First-principles data

ordered In0.75Ga0.25Te0.75Se0.25 (#71) by DFT-r2SCAN → E_f -0.4 eV/atom